{"compound": "Tl2LiCrH6", "space_group": "P-3m1", "method": "WC", "lowest optical phonon at the zone centre (negative if imaginary) [cm⁻¹]": 26.78}
{"compound": "Co7Pb", "space_group": "I4/mmm", "method": "MACE-MPA-0 (machine-learned potential)", "lowest optical phonon at the zone centre (negative if imaginary) [cm⁻¹]": 39.81}
{"compound": "NbPt6Sn", "space_group": "P4/mmm", "method": "MACE-MPA-0 (machine-learned potential)", "lowest optical phonon at the zone centre (negative if imaginary) [cm⁻¹]": 58.76}
{"compound": "TlLiZnS2", "space_group": "I-4m2", "method": "AM05", "lowest optical phonon at the zone centre (negative if imaginary) [cm⁻¹]": 30.34}
{"compound": "ordered Hg0.5Zn0.5S0.25Te0.75", "space_group": "Pmmm", "method": "MACE-MPA-0 (machine-learned potential)", "lowest optical phonon at the zone centre (negative if imaginary) [cm⁻¹]": -72.82}
{"compound": "BaZrSnO5", "space_group": "C2/c", "method": "MACE-MPA-0 (machine-learned potential)", "lowest optical phonon at the zone centre (negative if imaginary) [cm⁻¹]": 53.75}
{"compound": "CoNiAl2", "space_group": "Amm2", "method": "PET-OMat-S (machine-learned potential)", "lowest optical phonon at the zone centre (negative if imaginary) [cm⁻¹]": 85.37}
{"compound": "K3RbHgP2", "space_group": "R3m", "method": "PET-MAD-S 1.6 (machine-learned potential)", "lowest optical phonon at the zone centre (negative if imaginary) [cm⁻¹]": 41.76}
{"compound": "Fe6PtPdAg2", "space_group": "P4mm", "method": "EAM (force field)", "remark": "doubtful: it relaxed to a cell whose proportions differ from the given one's by over 8%", "lowest optical phonon at the zone centre (negative if imaginary) [cm⁻¹]": 49.10}
{"compound": "Hf3Ni4Zn2", "space_group": "C2/m", "method": "MACE-MPA-0 (machine-learned potential)", "lowest optical phonon at the zone centre (negative if imaginary) [cm⁻¹]": 44.92}
{"compound": "GeCO4", "space_group": "I-4", "method": "vdW-DF-cx", "lowest optical phonon at the zone centre (negative if imaginary) [cm⁻¹]": 204.4}
{"compound": "Ba2Cu2CoO2Se2", "space_group": "I4/mmm", "method": "SevenNet-l3i5 (machine-learned potential)", "lowest optical phonon at the zone centre (negative if imaginary) [cm⁻¹]": -126.3}